Simulation summary

RPBE run on h-MgO, (10-10) surface plane, 12.1 Å thin film finished: electron affinity = 1.93 eV; vs lab value: MgO (Fm-3m): electron affinity = 0.85 eV
HSE06@PBE run on wurtzite MgTe in P6_3mc, (10-10) surface plane, 11.9 Å thin film finished: electron affinity = 3.07 eV
r²SCAN run on Ge2SSe, 2D form finished: electron affinity = 3.21 eV
HSE run on 4H-SnSe2 in P63mc, sheet, 3 layers (remark: doubtful) finished: electron affinity = 5.27 eV; vs lab value: SnSe2 (P-3m1): electron affinity = 5.18 eV (n-type)
HSE run on cristobalite SiO2 in P4_12_12, (001) surface plane, 8.8 Å thin film finished: electron affinity = 4.02 eV; vs lab value: SiO2 (amorphous): electron affinity = 0.9 eV (298 K)
GGA-PBEsol run on wurtzite AlN in P6_3mc, (10-10) surface plane, 13.5 Å thin film finished: electron affinity = 2.97 eV; vs lab value: AlN (P63mc): electron affinity = 1.9 eV
HSE run on tetradymite-type Sb2SeTe2 in R-3m, sheet, 2 layers finished: electron affinity = 4.32 eV
LDA run on Bi4Sb2Te9 in C2/m, 2D form, thickness 1 layer finished: electron affinity = 4.69 eV